According to HSE06+D3, C2N2O [Cmce] has an onset of strong absorption (10 per μm) of 8.166 eV, a reflectance at 589 nm of 3.824 %, a refractive index at 589 nm of 1.486, an extinction coefficient at 589 nm of 0.000, a refractive index at 193 nm of 1.690 and an extinction coefficient at 193 nm of 0.001.